First-principles data

B-Nb2O5 [C2/c], Zr substituting for Nb, 1 in 8 by mBEEF => net spin moment of the cell 0.999 μB, largest spin moment on one atom 0.641 μB
cubic LiTiFePt [F4̄3m], Sc at the Ti position, 1 out of 8 by GGA-PBEsol (remark: doubtful) => net spin moment of the cell 5.099 μB